Computed values

crystal, symmetry, case, method, remark, result
surface decomposition of SiHF3* to SiHF2* + F* on the Si termination of NiSi2(111), -, -, rev-vdW-DF2, -, Si-F distance in the transition state (breaking bond) 1.81 Å; magnitude of the transition state's imaginary frequency (rigid slab) 158 cm-1; net Bader charge on the adsorbate in the transition state -0.42 e; zero-point correction to the forward barrier -0.05 eV
a-InGaZnO4 obtained at a quenching rate of 270 K ps⁻¹, -, "O atom (bonded to 2 Ga and 2 Zn; 3.97 Å from the defect) at an O vacancy (charge +2; the missing O was bonded to 3 In and 1 Zn; nearest metals In at 1.8 Å, Zn at 2.2 Å, In at 2.4 Å, In at 2.6 Å and Zn at 3.3 Å)", r²SCAN, such values missed their lab check; a learned potential made the glass; includes a lasting rearrangement of the glass, quadrupole coupling C_Q of ¹⁷O -3.03 MHz; field-gradient asymmetry η 0.42
c-In2O3, -, sulfur on the oxygen site (S_O), DD-RSH-CAM, -, "distance from the S atom to its nearest neighbour, O (charge +6) 1.48 Å; displacement of the S atom from the lattice site (charge +6) 1.94 Å; distance from the S atom to its nearest neighbour, O (charge +4) 1.56 Å; displacement of the S atom from the lattice site (charge +4) 1.91 Å; distance from the S atom to its nearest neighbour, O (charge +2) 1.63 Å; displacement of the S atom from the lattice site (charge +2) 0.98 Å"
interstitial Ga in amorphous Si2N2O, -, "charge q = +1, average of all cells", r²SCAN, a learned potential made the glass; the guest binds to a flaw of the glass in some cells, Bader charge of Ga (at the start of migration) 1.26 e; net spin moment (at the start of migration) 0 μB; distance from Ga to its nearest atom (at the start of migration) 1.99 Å; strain energy of the glass (at the start of migration) 4.27 eV
gaseous Ga(NEtMe)2⁺, -, cation of: bis(ethylmethylamido)gallium, ωB97M-V//ωB97X-D3(BJ), -, ground-state spin multiplicity 1
amorphous SiO2 surface with an OH density of 4.1 nm⁻², -, "reaction [C2H3O2]* + Mo(C6H6)2 → [C2H3O2]Mo(C6H6)* + C6H6 at a full inhibitor layer of acetic acid (bound by AcOH + OH* → C2H3O2* + H2O; 3.4 per nm²), less one molecule per cell,, surface cell area 1.45 nm², p = 10 Pa", transition-state theory on rev-vdW-DF2//r2SCAN+rVV10, "not checked against measurements; from a constrained structure, not a true saddle; one patch of a glass that a learned potential made; the slab has a lower form; with estimated vibrations", Arrhenius activation energy of the reaction from the adsorbed state (250 °C) 1.64 eV; log10 of the rate constant of the reaction from the adsorbed state in s⁻¹ (250 °C) -3.8
AlSb, F-43m, interstitial W, r2SCAN+rVV10 with HSE06 band edges, "a lower state may be missing; spin-orbit coupling matters here, and is left out; less sure for a partly filled d or f shell; a charge may not be stable", transition level above valence band (+2/+1) 0.21 eV; transition level below conduction band (+2/+1) 1.55 eV; transition level above valence band (0/-1) 1.74 eV; transition level below conduction band (0/-1) 0.01 eV
dissociation of adsorbed CH3C(CH2)(CH3)N into adsorbed CH3C(CH2)CH3 and N on Mo(321), -, -, rev-vdW-DF2, not checked against measurements, reaction energy (each species adsorbed separately) -0.13 eV
normal Ge–Ge bond close to the interface between a nitrided GeO2 film and a (001)-oriented Ge substrate, -, "1.1 Å into the Ge from interface 2, total charge +1, reaction: Ge-H-Ge → Ge-Ge + H on a nearby anion", r2SCAN + transition-state theory with a kT/h prefactor, one path at one site in one model; not checked against measurements, log10 of the zero-point-corrected forward rate per second (at 125 °C) -8.7; log10 of the zero-point-corrected forward rate per second (at 400 °C) 0.4
amorphous indium-zinc oxide (1:3 In:Zn), -, "In atom (bonded to 6 O at 2.13 to 2.32 Å), non-defective cell, melt-quench realization 2", LAK on r2SCAN geometries, "such values missed their lab check, which had only other elements; a learned potential made the glass", quadrupole coupling C_Q of ¹¹⁵In 125 MHz
amorphous In-Ga oxide (In:Ga = 2:1), -, "In atom (bonded to 6 O at 2.11 to 2.32 Å), defect-free, quenched sample 2", HSE06 on r2SCAN geometries, "such values missed their lab check, which had only other elements; a learned potential made the glass", quadrupole coupling C_Q of ¹¹⁵In -181 MHz
CuAu-ordered Ga0.5Al0.5As, P-4m2, "tungsten on the aluminum site (W_Al), atomically ordered alloy, each species in equilibrium with its pure elemental phase", HSE06, a hybrid suits this metal reservoir poorly; not checked against measurements, formation energy with Fermi level in mid gap 3.95 eV; most stable charge with Fermi level in mid gap 1 e; formation energy with Fermi level at valence band top (charge +1) 3.03 eV; formation energy with Fermi level at valence band top (charge 0) 4.12 eV; formation energy with Fermi level at valence band top (charge -1) 5.81 eV